| Formula | Symmetry | Functional | Result |
|---|---|---|---|
| trigonal Co-In compound Co2In3 | P-3m1, no. 164 | DFT-PBEsol | unit cell dimension a 4.331 angstrom; lattice constant c 5.265 angstrom; mass density 8.974 g/cm³; mean NN distance 2.591 angstrom |
| monoclinic HfTi3Si2Ge2 | Pm, no. 6 | rev-vdW-DF2 | heat of formation -0.67 eV atom⁻¹ |
| cubic U-Au-Al compound UAu4Al | F-43m, no. 216 | DFT-HSE06 | mean atomic volume 20.0 Å³/atom |
| HfNi4Au | F-43m | DFT-r2SCAN | bulk modulus B0 211 GPa |